At the WC level, neutral V$_\text{Ga}$ (site 3 of 3) in ordered Ga$_{0.75}$Al$_{0.25}$N (P3m1) (32 atoms per supercell) (remark: doubtful: the moment doesn't fit the electron count, so bands are partly filled on this k-mesh) shows a net spin moment of the cell of 2.707 μB and a largest spin moment on one atom of 0.560 μB.